Task: estimate the HSE06+BSE result for CsCaInBr2Cl4 (space group C2).
Answer: Eb^exc of the direct-exciton ground state 1.694 eV, photon energy of the first optically allowed exciton resonance 3.591 eV and refractive index at 589 nm including excitonic effects 1.830

Task: estimate the BEEF-vdW result for HfZr₃Au₂ (space group P4mm).
Answer: D(E) averaged from about 0.2 eV below to about 0.2 eV above EF 0.529 states/eV per atom